Simulation summary

## hexagonal Ni$_3$Pd$_3$GeSi$_2$ (P$\bar{6}$)
HSE06 results
density of electronic states g(E) within roughly 0.2 eV on either side of the Fermi level: 0.190 states/eV per atom

## trigonal intermetallic Sc$_2$NiGa$_3$ (P3m1)
LDA results
density of electronic states g(E) within roughly 0.2 eV on either side of the Fermi level: 0.624 states/eV per atom

## orthorhombic intermetallic YPd (Cmcm), uniaxial strain ε = +1.2% along [010]
r2SCAN results
density of electronic states g(E) within roughly 0.2 eV on either side of the Fermi level: 0.665 states/eV per atom
avg. Fermi velocity v$_F$: 4.913 10⁵ m/s
strain energy: 0.927 meV atom⁻¹
uniaxial normal stress (compression negative): 0.904 GPa

## orthorhombic ZrHf$_3$C$_2$N$_2$ (Pmm2)
HSE06 results
density of electronic states g(E) within roughly 0.2 eV on either side of the Fermi level: 0.157 states/eV per atom

## MgAg2Cu (I4/mmm)
HSE06 results
density of electronic states g(E) within roughly 0.2 eV on either side of the Fermi level: 0.247 states/eV per atom
avg. Fermi velocity v$_F$: 14.69 10⁵ m/s
modulus of rigidity (Hill average): 27.91 GPa
Hill Young's modulus E$_H$: 75.17 GPa
elastic modulus C$_{11}$: 101.5 GPa
elastic modulus C$_{12}$: 71.34 GPa

## cubic intermetallic Li$_2$PtSn (F$\bar{4}$3m)
AM05 results
density of electronic states g(E) within roughly 0.2 eV on either side of the Fermi level: 0.329 states/eV per atom
avg. Fermi velocity v$_F$: 9.627 10⁵ m/s
ħω_p (directional average): 7.238 eV
ρ × λ (directional average): 9.225 10⁻¹⁶ Ω m²

## tetragonal yttrium iridium gold carbide Y$_2$IrAuC (P4/mmm)
r2SCAN results
density of electronic states g(E) within roughly 0.2 eV on either side of the Fermi level: 0.286 states/eV per atom
ħω_p (directional average): 4.320 eV
bare in-plane plasma frequency ω$_p$,ab: 4.184 eV
c-axis unscreened plasma energy: 4.580 eV
ρ × λ (directional average): 18.53 10⁻¹⁶ Ω m²
resistivity–mean free path product in the basal plane: 20.41 10⁻¹⁶ Ω m²

## tetragonal intermetallic Fe$_7$Ga (I4/mmm), -1.5% (110) biaxial strain
OFR2 results
density of electronic states g(E) within roughly 0.2 eV on either side of the Fermi level: 0.525 states/eV per atom
near-E$_F$ spin polarization: -14.51 %
highest spin moment of any atom: 2.459 μB